Formula; Symmetry; Case; Functional; Result
Ag2HgGeSe2S2; C2; Se-site Pb; the study of a defect (r2SCAN+rVV10, against HSE06's band edges); defect's formation energy in mid-gap, under the growth that favours it 1.66 eV
Ca3Al3SbSi2O14; P321; F in an interstitial position; the study of a defect (r2SCAN, against HSE06's band edges, with one trapped carrier's self-interaction removed); "defect's formation energy in mid-gap, under the growth that favours it 1.79 eV; interstitial's formation energy in mid-gap, from its element -1.46 eV"
Al8SbAs7; F-43m; Zn on Al's site; the study of a defect (r2SCAN, against HSE06's band edges, with one trapped carrier's self-interaction removed); "defect's formation energy in mid-gap, under the growth that favours it 0.48 eV; defect's formation energy in mid-gap on its cheapest site, under the growth that favours it 0.39 eV"
MgZnO2; P3m1; Mg-site Ag; the study of a defect (r2SCAN, against HSE06's band edges); defect's formation energy in mid-gap, under the growth that favours it 1.84 eV
Sb2Se2S; R-3m; Sb-site Mg; the study of a defect (r2SCAN+rVV10, against HSE06's band edges); defect's formation energy in mid-gap, under the growth that favours it -0.12 eV
BaCa2O3; P-3m1; Ca-site Ag; the study of a defect (r2SCAN, against HSE06's band edges); "defect's formation energy in mid-gap, under the growth that favours it 0.82 eV; defect's formation energy in mid-gap on its cheapest site, under the growth that favours it 0.82 eV"
YAl3N4; Cm; Al-site Co; the study of a defect (r2SCAN, against HSE06's band edges); defect's formation energy in mid-gap, under the growth that favours it 1.75 eV
Zr3SnO8; P-43m; Br in an interstitial position; the study of a defect (r2SCAN, against HSE06's band edges); "defect's formation energy in mid-gap, under the growth that favours it 8.21 eV; interstitial's formation energy in mid-gap, from its element 7.13 eV"